{"compound": "V_Al near the Al0.25Ga0.75N/GaN(0001) interface, with the Al0.25Ga0.75N pseudomorphic", "system": "interface 2: N-polar GaN(000-1) in contact with Al0.25Ga0.75N, site 1.0 Å into Al0.25Ga0.75N with 4 N neighbours", "method": "HISS", "remark": "one site in one model; a metastable level in HSE06; a broken-symmetry spin state; the same calculation in HSE06 missed its lab check", "trap energy ET − EV for the +1/0 transition, with respect to the GaN valence band [eV]": 1.42}
{"compound": "V_O defect in the interface region of Al2O3 on GaN(0001)", "system": "interface 1, GaN (0001) (Ga face)/amorphous Al2O3, d = 2.7 Å into the Al2O3", "method": "HSE06", "remark": "one site in one model; a metastable level; a nearby site is lower; a lower state of another sort isn't counted; the carrier is trapped on other atoms nearby; this method missed its lab check", "trap energy ET − EV for the +1/0 transition, with respect to the GaN valence band [eV]": 2.88}
{"compound": "S on N's site with added H near the interface of Si3N4 on the polar faces of GaN", "system": "3.9 Å into the GaN from interface 1, the Ga face, (0001), of GaN against Si3N4", "method": "HISS", "remark": "one site in one model; a metastable level in HSE06; the same calculation in HSE06 missed its lab check", "trap energy ET − EV for the +2/+1 transition, with respect to the GaN valence band [eV]": 3.73, "trap energy ET − EV for the +1/0 transition, with respect to the GaN valence band [eV]": 2.52}
{"compound": "an Al vacancy near the interface of pseudomorphic Al0.5Ga0.5N on GaN(0001)", "system": "1.0 Å into the Al0.5Ga0.5N from interface 2, the N face, (000-1), of GaN against Al0.5Ga0.5N, at a site bonded to 4 N", "method": "HSE06", "remark": "one site in one model; one charge is only metastable; the defect moves or rebonds away from this site; not converged with the cell's size; this method missed its lab check", "trap energy ET − EV for the +4/+3 transition, with respect to the GaN valence band [eV]": -0.02, "(+4/+3) charge transition level below the CBM of GaN [eV]": 3.23, "trap energy ET − EV for the +4/+3 transition, with respect to the Al0.5Ga0.5N valence band [eV]": 0.34, "(+4/+3) charge transition level below the CBM of Al0.5Ga0.5N [eV]": 3.81}